Simulation summary

According to PBE, AuPd (R-3m, rhombohedral) (-0.5% in-plane biaxial strain, (0001)-oriented (pseudocubic {111})) (remark: doubtful) has a N(E) within ~0.4 eV of EF of 0.612 states/eV per atom.

At the PBEsol level, HfN3TiZr (Imm2, orthorhombic) shows a N(E) within ~0.4 eV of EF of 0.388 states/eV per atom.

According to AM05, a neutral titanium-on-aluminum antisite defect (Ti_Al) in ordered Ti2Ga0.5Al0.5C (P-6m2, hexagonal) (32-atom supercell) has a N(E) within ~0.4 eV of EF of 0.506 states/eV per atom.

According to PBE, a neutral Ga-on-Al antisite (site 3 of 3) in GaAl5As6 (C2/m) (36-atom cell) has a N(E) within ~0.4 eV of EF of 0.293 states/eV per atom.

At the r2SCAN level, a neutral titanium-on-zirconium antisite defect (Ti_Zr) (next to 6 Pt, 5 Si, 2 Ti and 2 Zr) in ordered Zr0.75Ti0.25PtSi (Pm, monoclinic) (24-atom supercell) shows a N(E) within ~0.4 eV of EF of 0.315 states/eV per atom.

At the r2SCAN level, a substitutional mercury impurity at the indium site (Hg_In) in Ag3In2Sn (P4/mmm, tetragonal) (1/8 substitution) shows a N(E) within ~0.4 eV of EF of 0.317 states/eV per atom.

According to PBEsol, Bi3In4P (I4mm, tetragonal) has a N(E) within ~0.4 eV of EF of 0.353 states/eV per atom and an enthalpy of mixing ΔH_mix from the P4/nmm end members InBi and InP of 34.09 meV atom⁻¹.

According to LDA, CSn7 (P-43m, cubic) has a N(E) within ~0.4 eV of EF of 0.342 states/eV per atom.

At the PBE level, Ca substituting for Y in YC2 (Immm) (under +1% of biaxial strain in the (100) plane, 1 in 8) shows a N(E) within ~0.4 eV of EF of 0.258 states/eV per atom.

According to LAK, Y substituting for Hf in HfIr3 (Pm-3m) (1 in 8) has a N(E) within ~0.4 eV of EF of 0.675 states/eV per atom.

According to PBEsol, a neutral carbon monovacancy (V_C) in CGeTi2 MAX phase (32-atom supercell) has a N(E) within ~0.4 eV of EF of 0.482 states/eV per atom.

At the AM05 level, a neutral N vacancy in Ti2CN (P4/mmm) (32-atom cell) shows a N(E) within ~0.4 eV of EF of 0.300 states/eV per atom.